DFT results

wurtzite gallium nitride (P6_3mc), fluorine–phosphorus defect pair (F_N–P_N), charge +1, spin 1/2, about C1 symmetry, nucleus: Ga with 2 N at 1.92 Å and 1 P at 2.23 Å, with the most spin
functional: r2SCAN on HSE06 geometries
remark: this charge is never the stable one; the isotropic part lacks core polarization; in a test radical the isotropic part was over 25% off the all-electron value
isotropic hyperfine parameter a(⁶⁹Ga): 1302 MHz
axial hyperfine coupling constant b of ⁶⁹Ga (with A∥ = a + 2b): 82.6 MHz

HZO (HfZrO4) (Pc), gallium–gallium defect pair (Ga_Hf–Ga_Hf), polar orthorhombic phase, Hf and Zr in alternate (001) planes, charge -1, spin 1/2, about C1 symmetry, nucleus: Ga with 4 O at 1.90 to 1.97 Å, part of the defect, 2.7 Å from the atom with the most spin
functional: DD-PBE0 on HSE06 geometries
remark: this charge is never the stable one; the isotropic part lacks core polarization
isotropic hyperfine parameter a(⁶⁹Ga): -18.7 MHz
axial hyperfine coupling constant b of ⁶⁹Ga (with A∥ = a + 2b): 0.46 MHz

β-Ga2O3 (C2/m), Li on Ga's site next to interstitial H, charge +1, spin 1, on the Ga site with 4 O at a mean 1.84 Å, about Cs symmetry, nucleus: Ga with 4 O at 1.82 to 1.89 Å, 1.89 Å from the atom with the most spin, mean of 2 alike
functional: hybrid DFT (HSE06)
remark: the isotropic part lacks core polarization
isotropic hyperfine parameter a(⁶⁹Ga): -38.3 MHz
axial hyperfine coupling constant b of ⁶⁹Ga (with A∥ = a + 2b): 0.61 MHz

zinc-blende GaP (F-43m), Si on Ga's site next to Te on P's site, charge +1, spin 1/2, about C3v symmetry, nucleus: Ga with 4 P at 2.35 to 2.39 Å, 3.93 Å from the atom with the most spin, mean of 6 alike
functional: DD-PBE0 on HSE06 geometries
remark: this charge is never the stable one; the isotropic part lacks core polarization
isotropic hyperfine parameter a(⁶⁹Ga): 53.5 MHz
axial hyperfine coupling constant b of ⁶⁹Ga (with A∥ = a + 2b): 4.04 MHz

zinc-blende GaAs (F-43m), Ga on As's site next to Si on As's site, charge +1, spin 1, about Cs symmetry, nucleus: Ga with 3 As at 2.42 to 2.45 Å and 1 Ga at 2.55 Å, 2.55 Å from the atom with the most spin, mean of 2 alike
functional: PBEsol on HSE06 geometries
remark: the ground state is unsure; a mean over unlike nuclei or directions; not a gapped ground state in this method; the isotropic part lacks core polarization
isotropic hyperfine parameter a(⁶⁹Ga): 66.9 MHz
axial hyperfine coupling constant b of ⁶⁹Ga (with A∥ = a + 2b): 22.2 MHz

monoclinic IGZO (InGaZnO4) (P2/m), vanadium dopant on a gallium site, Ga and Zn ordered in rows, charge 0, spin 1, about Cs symmetry, nucleus: Ga with 5 O at 1.87 to 2.17 Å, 3.32 Å from the atom with the most spin, mean of 2 alike
functional: DD-PBE0 on HSE06 geometries
remark: the isotropic part lacks core polarization
isotropic hyperfine parameter a(⁶⁹Ga): 7.07 MHz
axial hyperfine coupling constant b of ⁶⁹Ga (with A∥ = a + 2b): 0.61 MHz

zinc-blende InP (F-43m), Ga on P's site, charge +3, spin 1/2, about Cs symmetry, nucleus: Ga with 1 P at 2.67 Å and 3 In at 2.78 to 3.02 Å, part of the defect and with the most spin
functional: PBEsol on HSE06 geometries
remark: this charge is never the stable one; the isotropic part lacks core polarization
isotropic hyperfine parameter a(⁶⁹Ga): -118 MHz
axial hyperfine coupling constant b of ⁶⁹Ga (with A∥ = a + 2b): 70.4 MHz

cubic magnesium oxide (MgO) (Fm-3m), gallium–lithium defect pair (Ga_Mg–Li_Mg), charge -1, spin 1/2, about C2v symmetry, nucleus: Ga with 4 O at 2.03 to 2.19 Å, part of the defect and with the most spin
functional: PBEsol on HSE06 geometries
remark: this charge is never the stable one; the isotropic part lacks core polarization
isotropic hyperfine parameter a(⁶⁹Ga): 6219 MHz
axial hyperfine coupling constant b of ⁶⁹Ga (with A∥ = a + 2b): 9.62 MHz